Calculated properties

[DFT-r2SCAN] hexagonal La₁₀Si₈O₃ [P6/mmm]: average Bader charge of La = 1.47 e, average Bader charge of Si = -1.32 e, average Bader charge of O = -1.41 e
[DFT-r2SCAN] orthorhombic HfCu₂Ge [Cmcm]: average Bader charge of Cu = -0.44 e, average Bader charge of Hf = 1.65 e, average Bader charge of Ge = -0.78 e